Calculated properties

Within rev-vdW-DF2, SiI2OCH(CH2N(CH3)2)(CH3) adsorbed on Ni/Si-terminated NiSi(111) is found to have an O–Si bond length in the adsorbate of 1.67 Å and a max. Si-I bond length (adsorbate) of 2.71 Å.